[HSE06 on r²SCAN geometries] amorphous InGaZnO4 cooled from the melt at 3 K/ps, O atom (neighbours Zn at 1.93 Å (which has 4 O), Zn at 1.95 Å (4 O), In at 2.09 Å (4 O); 2.31 Å from the defect) at an O vacancy (charge +1; the missing O was bonded to 1 In, 1 Ga and 2 Zn; nearest metals Zn at 1.9 Å, Ga at 2.0 Å, In at 2.5 Å, Zn at 2.9 Å and Ga at 3.7 Å) (remark: not checked against measurements; a learned potential made the glass; this form is never the stable one in HSE06): isotropic ¹⁷O hyperfine constant a_iso = -33.1 MHz, principal ¹⁷O HFCC (smallest in magnitude) = -22.8 MHz, ¹⁷O hyperfine tensor eigenvalue of second-largest magnitude = -23.1 MHz, ¹⁷O hyperfine coupling Azz (largest-magnitude principal value) = -53.5 MHz